Computed values

Pm-3m K3OI(100) grown on Fm-3m CaO(100)
functional: r2SCAN+rVV10
ideal work of separation: 0.488 J m-2
shortest nearest-neighbour distance across the interface: 2.28 angstrom
dipole potential step across the interface: -0.346 eV

Fm-3m Li2O(111) grown on C2/m AlNbO4(001)
functional: r2SCAN+rVV10
ideal work of separation: 0.853 J m-2
shortest nearest-neighbour distance across the interface: 1.88 angstrom
dipole potential step across the interface: -2.03 eV

P-3m1 MgBe2N2(0001) on Pca21 HfO2(210)
functional: r2SCAN+rVV10
ideal work of separation: 1.38 J m-2
shortest nearest-neighbour distance across the interface: 1.59 angstrom
dipole potential step across the interface: -0.909 eV

Pnma Sr3GeO(010) grown on P42/nmc HfO2(001)
functional: r2SCAN+rVV10
ideal work of separation: 1.34 J m-2
shortest nearest-neighbour distance across the interface: 1.99 angstrom
dipole potential step across the interface: -1.24 eV

P-3m1 TiSe2(0001) grown on Pnma GeS(100)
functional: r2SCAN+rVV10
remark: this method failed a lab check: work of separation
ideal work of separation: 0.354 J m-2

P2/c InTaO4(11-1) grown on P63mc CdSe(10-10)
functional: r2SCAN+rVV10
ideal work of separation: 0.588 J m-2
shortest nearest-neighbour distance across the interface: 2.26 angstrom
dipole potential step across the interface: 0.151 eV

P-3m1 ZrTe2(0001) grown on I4/mcm CuAl2(101)
functional: r2SCAN+rVV10
ideal work of separation: 0.675 J m-2
shortest nearest-neighbour distance across the interface: 2.66 angstrom
Φ(ZrTe2) − Φ(CuAl2): 0.306 eV

Fd-3m LaNi2(110) grown on R-3m NaInSe2(01-12)
functional: r2SCAN+rVV10
remark: this method failed a lab check: work of separation
ideal work of separation: 1.96 J m-2

Fm-3m Al(111) grown on Pm-3m Cu3Au(111), coincidence cell 2
functional: r2SCAN+rVV10
ideal work of separation: 2.88 J m-2
shortest nearest-neighbour distance across the interface: 2.41 angstrom
Φ(Al) − Φ(Cu3Au): -0.781 eV

P-1 CaGe2O5(10-1) on R-3m Bi2GeTe4(0001)
functional: r2SCAN+rVV10
ideal work of separation: 0.392 J m-2
shortest nearest-neighbour distance across the interface: 2.81 angstrom
dipole potential step across the interface: -0.316 eV

Pa-3 PtP2(100) grown on Im-3 IrP3(100)
functional: r2SCAN+rVV10
ideal work of separation: 2.31 J m-2
shortest nearest-neighbour distance across the interface: 2.20 angstrom
dipole potential step across the interface: 0.00364 eV

P-3m1 Mg3Sb2(0001) on Pm-3m SrTiO3(100)
functional: r2SCAN+rVV10
ideal work of separation: 1.60 J m-2
shortest nearest-neighbour distance across the interface: 2.03 angstrom
dipole potential step across the interface: 0.0520 eV

F-43m GaSb(110) on F-43m CuI(110)
functional: r2SCAN+rVV10
ideal work of separation: 0.820 J m-2
shortest nearest-neighbour distance across the interface: 2.48 angstrom
dipole potential step across the interface: 0.0266 eV

P63mc GaN(10-10) grown on Pnma Sr2Si(001), coincidence cell 2
functional: r2SCAN+rVV10
ideal work of separation: 1.47 J m-2
shortest nearest-neighbour distance across the interface: 2.39 angstrom
dipole potential step across the interface: 1.63 eV

Fd-3m Si(110) grown on P212121 BaSiO3(001)
functional: r2SCAN+rVV10
ideal work of separation: 0.941 J m-2
shortest nearest-neighbour distance across the interface: 1.78 angstrom
dipole potential step across the interface: 3.32 eV

P63/mmc Ti(10-11) grown on Im-3m Nb(110), coincidence cell 2
functional: r2SCAN+rVV10
ideal work of separation: 4.30 J m-2
shortest nearest-neighbour distance across the interface: 2.53 angstrom
Φ(Ti) − Φ(Nb): -0.615 eV